Calculated properties

Formula & Symmetry & Theory & Mass density [g/cc] & Average nearest-neighbor distance ⟨d$_{NN}$⟩ [Å] & a-axis length [Å] & b [Å] & c-axis lattice parameter [Å] & Mean separation ⟨d⟩ between selenium and its 4 closest neighbors [Å] \\
\hline
Mg$_4$Cd$_4$S$_4$Te$_3$Se & Imm2 & DFT-PBEsol & 4.289 & 2.554 & 8.584 & 8.590 & 11.94 & 2.625 \\